{"formula": "NbSe2", "sg": "P63/mmc", "case": "Li substituting for Nb (site 1 of 2), 1 in 12", "xc": "optB88-vdW", "electronic density of states near the Fermi level (within about 0.4 eV) [states/eV per atom]": 0.628}
{"formula": "SiGe", "sg": "P21/m", "case": "(010) surface, 7.8 Å film, hydrogen-capped", "xc": "HSE06", "distance between the slab's top and bottom atomic planes, not counting H [angstrom]": 5.977, "minimum interatomic distance excluding H atoms [angstrom]": 2.347}
{"formula": "cubic Fe₃Ge", "sg": "Fm3̄m", "xc": "PBEsol+DMFT", "largest long-lived d-shell local moment in the paramagnetic state [μB]": 2.403, "instantaneous d-shell moment (maximum over sites) [μB]": 2.646}
{"formula": "tetragonal InAl₂NP₂", "sg": "I4̄m2", "case": "(1 0 0) surface, 3.7 Å film", "xc": "HSE06", "VBM depth below vacuum [eV]": 5.2}
{"formula": "rhombohedral Co₃GaAl₃", "sg": "R3̄m", "case": "neutral Al-on-Ga antisite defect, 28-atom cell", "xc": "HSE06", "electronic density of states near the Fermi level (within about 0.4 eV) [states/eV per atom]": 0.262, "spin polarization around the Fermi energy [%]": 24.82, "M_tot per cell [μB]": 5.077, "highest spin magnetic moment among all atomic sites [μB]": 0.589}
{"formula": "Mg2NbPd3", "sg": "P4/mmm", "case": "(101) surface, 14.1 Å film", "xc": "PET-OMat-S (machine-learned potential)", "surface formation energy [J m-2]": 1.5}
{"formula": "trigonal La₃Cu₈Zn", "sg": "P3m1", "case": "neutral Cu vacancy (next to 6 Cu, 5 La and 1 Zn), 36-atom cell, from the pure elements", "xc": "PBEsol", "defect formation enthalpy ΔHf [eV]": 0.9}
{"formula": "orthorhombic Sc₂S₂Te", "sg": "Immm", "case": "(0 1 0) surface, 7.6 Å film", "xc": "HISS", "VBM depth below vacuum [eV]": 6.1}
{"formula": "YScCu", "sg": "I4mm", "xc": "PET-OMat-S (machine-learned potential)", "lowest zone-centre optic mode frequency (negative when imaginary) [cm⁻¹]": 111.1}
{"formula": "hexagonal Zr₅Ga₄", "sg": "P6₃/mcm", "case": "Pb replacing Ga (8-fold site), 1 in 16", "xc": "HSE06", "substitution energy E_sub [eV]": 1.6}
{"formula": "tetragonal AgCu₅", "sg": "P4/mmm", "case": "(1 1 0) surface, 5.6 Å film", "xc": "HSE06", "electronic density of states near the Fermi level (within about 0.2 eV) [states/eV per atom]": 0.304}
{"formula": "WMoS4", "case": "sheet", "xc": "SCAN+rVV10", "EA [eV]": 4.2}
{"formula": "monoclinic Cd₂SnPbAs₂Sb₂", "sg": "C2", "xc": "TM", "remark": "doubtful: it includes the strain energy of another functional's geometry", "enthalpy of formation [eV atom⁻¹]": 0.1}
{"formula": "MgY2ScC", "sg": "P4/mmm", "case": "neutral C vacancy, 30-atom cell", "xc": "r2SCAN", "avg. 1NN radial relaxation around the defect (+ outward, − inward) [angstrom]": 0.080, "largest atomic shift in the host crystal [angstrom]": 0.081}
{"formula": "tetragonal Ti₃RuCu₂", "sg": "P4/mmm", "case": "neutral Ti vacancy (next to 4 Cu and 4 Ru), 24-atom cell", "xc": "PBEsol", "electronic density of states near the Fermi level (within about 0.4 eV) [states/eV per atom]": 0.971, "spin polarization around the Fermi energy [%]": 1.79, "highest spin magnetic moment among all atomic sites [μB]": 0.646}
{"formula": "Bi3AsS6", "sg": "Cmc21", "case": "Sb substituting for S (next to 1 As and 3 Bi), 1 in 24", "xc": "r2SCAN0", "calculated largest gap near EF [eV]": 1.662, "calculated highest occupied to lowest unoccupied eigenvalue gap [eV]": 1.662, "M_tot per cell [μB]": 1, "highest spin magnetic moment among all atomic sites [μB]": 0.363}
{"formula": "rhombohedral LaIrNi₂", "sg": "R3m", "xc": "LDA", "electronic density of states near the Fermi level (within about 0.2 eV) [states/eV per atom]": 0.729, "mean Fermi speed [10⁵ m/s]": 2.958}
{"formula": "trigonal BaLaPd₂Sb₂", "sg": "P3̄m1", "case": "(112̄0) surface, 9.1 Å film", "xc": "r2SCAN+SOC", "remark": "doubtful: it includes the strain energy of another functional's geometry", "surface formation energy [J m-2]": 0.9}
{"formula": "tetragonal BaTiSn₂O₆", "sg": "P4mm", "xc": "MACE-MPA-0 (machine-learned potential)", "remark": "doubtful: it relaxed to a cell whose proportions differ from the given one's by over 8%", "mean atomic volume [Å³ per atom]": 14}
{"formula": "hexagonal WRu₅", "sg": "P6̄2m", "case": "(101̄0) surface, 16.3 Å film", "xc": "HSE06", "vacuum work function [eV]": 4.4}
{"formula": "monoclinic CsMoO₃", "sg": "P2₁/m", "case": "(0 0 1) surface, 14.2 Å film", "xc": "HSE06", "remark": "doubtful: it includes the strain energy of another functional's geometry", "surface formation energy [J m-2]": 0.1}
{"formula": "orthorhombic CrRu₃", "sg": "Imm2", "case": "(1 0 0) surface, 5.3 Å film", "xc": "PET-OMat-S (machine-learned potential)", "surface formation energy [J m-2]": 2.9}
{"formula": "rhombohedral Ag₂Cu₃", "sg": "R3̄m", "case": "(101̄1) surface, 4.7 Å film", "xc": "r2SCAN", "average nearest-neighbour interatomic distance [angstrom]": 2.498, "slab thickness between the outermost nuclei [angstrom]": 3.558, "minimum atomic pair distance r_min [angstrom]": 2.427}
{"formula": "tetragonal In₂GaAsSb₂", "sg": "P4̄m2", "case": "neutral In-on-Ga antisite defect, 24-atom cell, from the pure elements", "xc": "HSE06", "remark": "doubtful: it includes the strain energy of another functional's geometry", "defect formation enthalpy ΔHf [eV]": 0.1}